Simulation summary

Ru2AlP (P4/mmm)
functional: r2SCAN
imaginary part of the interband dielectric function at 0.5 eV: 21
imaginary part of the interband dielectric function at 0.75 eV: 11
imaginary part of the interband dielectric function at 1 eV: 8.1
imaginary part of the interband dielectric function at 1.25 eV: 7.5
imaginary part of the interband dielectric function at 1.5 eV: 8.4
imaginary part of the interband dielectric function at 2 eV: 11